Simulation summary

According to derived from r2SCAN and from Eliashberg theory (on PBEsol's linear response), hexagonal Bi2RuZr6 (space group P-62m) has a thermodynamic critical field μ₀H_c(T = 0 K) of 75 mT.
At the derived from r2SCAN and from Eliashberg theory (on PBEsol's linear response) level, hexagonal AlPtZr (space group P-62m) shows a thermodynamic critical field μ₀H_c(T = 0 K) of 27 mT.
At the derived from r2SCAN and from Eliashberg theory (on PBEsol's linear response) level, Mo3Re (space group Fm-3m) shows a thermodynamic critical field μ₀H_c(T = 0 K) of 224 mT.
According to derived from r2SCAN and from Eliashberg theory (on PBEsol's linear response), cubic TcRe3 (space group Pm-3m) has a thermodynamic critical field μ₀H_c(T = 0 K) of 179 mT.